{"compound": "CoSn2 on InP(001)", "method": "DFT-r2SCAN", "interfacial energy [J/m^2]": 0.63}